{"compound": "NbO4V", "space_group": "#11", "system": "under +6.75% shear between [001] and [100]", "method": "LDA", "total magnetic moment per atom [Bohr magnetons per atom]": 0.31}
{"compound": "AlNaSe2", "space_group": "#122", "method": "r2SCAN+D3(BJ)", "directionally averaged hole effective mass (harmonic mean) [m_e]": 0.651}